Simulation summary

We ran r2SCAN-D4/SMD//B3LYP-D4 on the aqueous cleavage of the Si-O bond of SiH3-OSiH3 (a cluster model of hydrogen silsesquioxane) by water (helped by H3PO4) (3 further explicit waters, etchant at 1 mol/L, an alternative to the lowest path found, associative path) (remark: this method missed its lab check) and found that its overall free-energy barrier ΔG‡ (25 °C, largest climb from the reactants or any earlier minimum) is 76.4 kJ/mol. We ran ωB97M-V/SMD//B3LYP-D4 on B-N bond breaking by OH⁻(aq) in SiBN modeled as a B(OH)2-NHSiH3 cluster (3 additional explicit water molecules, 1 M etchant, associative mechanism) (remark: this method missed its lab check) and found that its overall free-energy barrier ΔG‡ (25 °C, largest climb from the reactants or any earlier minimum) is 58.0 kJ/mol, its decadic logarithm of the Eyring–Polanyi rate per bond in s⁻¹ at 25 °C with etchant at 1 mol dm⁻³ is 2.6 and its per-bond log_10(k_TST/L mol⁻¹ s⁻¹) at 25 °C in the dilute limit is 2.6.